Calculated properties

Within DFT (r2SCAN), ThFe6Ni6 in P4/nmm is found to have a self-consistent anisotropy field Ba at the r2SCAN level of 0.9 T, a hardness parameter κ from self-consistent r2SCAN calculations of 0.58, a (BH)max upper limit (r2SCAN, self-consistent) of 382 kJ/m³ and a magnetization μ_0M (r2SCAN) of 1.39 T. Within DFT (r2SCAN), Fe24BP11 in P-62m is found to have a self-consistent anisotropy field Ba at the r2SCAN level of 2.2 T, a hardness parameter κ from self-consistent r2SCAN calculations of 0.96, a (BH)max upper limit (r2SCAN, self-consistent) of 282 kJ/m³ and a magnetization μ_0M (r2SCAN) of 1.19 T. Within DFT (r2SCAN), Y4Co19Ir in Amm2 is found to have a self-consistent anisotropy field Ba at the r2SCAN level of 9.2 T, a hardness parameter κ from self-consistent r2SCAN calculations of 2.05, a (BH)max upper limit (r2SCAN, self-consistent) of 236 kJ/m³ and a magnetization μ_0M (r2SCAN) of 1.09 T. Within DFT (r2SCAN), Fe2IrBe in Imma is found to have a self-consistent anisotropy field Ba at the r2SCAN level of 1.1 T, a hardness parameter κ from self-consistent r2SCAN calculations of 0.60, a (BH)max upper limit (r2SCAN, self-consistent) of 448 kJ/m³ and a magnetization μ_0M (r2SCAN) of 1.50 T.